DFT results

1. N adatom overlayer on Ir(111), periodic surface cell of 1.03 square nanometres: harmonic free energies on rev-vdW-DF2 (remark: rough, and ignores reactions) equilibrium coverage at 200 °C and 10 Pa N2 0.0 per nm², equilibrium coverage at 300 °C and 10 Pa N2 0.0 per nm², equilibrium coverage at 400 °C and 10 Pa N2 0.0 per nm²